With PBEsol, with HSE06's band energies, we obtain for CuBe2BSe4 (#121) (carriers: electrons) a share of electron resistivity from LA and TA phonon scattering (nearest 5%) of 15 % and a HSE06 electron DOS effective mass of 0.59 m0. With PBEsol, with HSE06's band energies, we obtain for ZnAl2GeSb4 (#121) (carriers: both) a share of electron resistivity from LA and TA phonon scattering (nearest 5%) of 10 %, a HSE06 electron DOS effective mass of 0.41 m0, a μp along the axis of maximum hole mobility, from full matrix elements of 830 cm2/V·s, a basal-plane hole mobility (tetragonal, trigonal or hexagonal crystal) of 790 cm2/V·s, a hole mobility parallel to the c axis of a uniaxial crystal of 830 cm2/V·s and a p-type weighted mobility μp(md*/m0)^(3/2) of 280 cm2/V·s.